DFT results

Formula & Space group & Case & Functional & Remark & Result \\
\hline
AlInSr$_3$Si$_2$ & Imm2, #44 & (010) slab, 9.5 Å film & DFT-LDA & doubtful: it includes the strain energy of another functional's geometry & surface energy 1.03 J/m2 \\
In3GaP2Sb2 & P3m1 & Sn substituting for In (next to 3 P and 1 Sb), 16.7% Sn & BLYP & doubtful & net spin moment of the cell 0.000 μB; largest spin moment on one atom 0.000 μB \\
Cr$_3$B$_2$ & P4/mbm, #127 & - & GGA-PBEsol & without LO-TO splitting & highest zone-center phonon frequency 778 cm-1 \\
CdGaNO & Pca21 & In substituting for Ga, 1 in 8 & r2SCAN meta-GGA & - & lattice constant a 5.854 Å; lattice constant b 6.943 Å; lattice constant c 5.402 Å; mean distance from the doped site to its 4 nearest neighbours 2.110 Å; change in volume per atom 2.260 % \\